formula & symmetry & case & functional & electron affinity [eV] \\
\hline
Zn3S2Te (11-20) & #156 & 5.9 Å thick & HSE06 & 3.2 \\
YLuO3 (0001) & #148 & 9.9 Å thick & HSE06 & 0.9 \\
BeZnTe2 (11-20) & #156 & 8.2 Å thick & r2SCAN+rVV10 & 3.1 \\
NaAlP2Se6 & - & sheet & HSE06 & 3.7 \\